First-principles data

formula	symmetry	theory	energy of mixing ΔE_mix (reference states: Sn2Sb2Se5 and Sn2In2Se5, both in space group Cm) [meV atom⁻¹]
Sn2InSbSe5	Cm, #8	PET-OMat-S (machine-learned potential)	4.051